Computed values

With DFT-r2SCAN, we obtain for orthorhombic potassium metavanadate (Pbcm, orthorhombic) a self-trapped electron level depth of 1.68 eV, an electron self-trapping energy of 0.69 eV and a depth of the self-trapped electron level on V of 1.68 eV.

With DFT-r2SCAN, we obtain for orthorhombic VLiCs₂O₄ (Cmc2₁, orthorhombic) a self-trapped electron level depth of 1.93 eV, an electron self-trapping energy of 0.86 eV and an electron polaron hopping barrier of 0.31 eV.

Calculations on orthorhombic TlVO₅Te (Pna2₁, orthorhombic) with DFT-r2SCAN yield a self-trapped electron level depth of 1.69 eV, an electron self-trapping energy of 0.79 eV and a depth of the self-trapped electron level on V of 1.69 eV.